DFT results

Task: estimate the HSE06 result for ordered Rb0.5K0.5LiSe [P4mm] (remark: doubtful: it includes the strain energy of another functional's geometry).
Answer: formation energy per atom -1.32 eV per atom

Q: What does MS1 give for SrGe2Br5Cl [Cm] (remark: doubtful: it includes the strain energy of another functional's geometry)?
A: The formation energy per atom is -1.17 eV per atom.

Q: What does r²SCAN+D3(BJ) give for BFCl2 [Cmcm] (under an applied pressure of 1.5 GPa)?
A: The softest optical mode frequency at q = 0 (negative if unstable) is 46.68 1/cm.

Task: estimate the PBEsol+DMFT result for FeRh2Pb [I4/mmm].
Answer: largest paramagnetic-state d-shell local moment at long times 2.882 Bohr magnetons and maximum short-time (τ = 0) d-shell moment 3.004 Bohr magnetons